Calculated properties

rhombohedral GaAl₆P₄As₃ in R3m, neutral gallium antisite on the phosphorus site (site 4 of 4), 42 atoms per supercell by DFT (LDA) (remark: doubtful: the moment doesn't fit the electron count, so bands are partly filled on this k-mesh) → net magnetic moment of the simulation cell (spin only) 1.749 Bohr magnetons, maximum site-projected spin moment 0.573 Bohr magnetons